First-principles data

Stillinger-Weber (force field) run on ordered Cd0.75Hg0.25S0.5Se0.5 in Pmm2 finished: volume = 26.3 Å³ per atom